First-principles data

Task: estimate the r2SCAN on HSE06 geometries result for the scandium–boron complex (Sc_Al–B_Al) in AlN (charge +1, spin 1/2, about Cs symmetry, nucleus: N with 4 Al at 1.87 to 1.90 Å, 2.91 Å from the atom with the most spin, mean of 2 alike) (remark: in a test radical the isotropic part was over 25% off the all-electron value).
Answer: isotropic ¹⁴N hyperfine coupling a 4.39 MHz and axial ¹⁴N hyperfine coupling b (A∥ = a + 2b) 2.76 MHz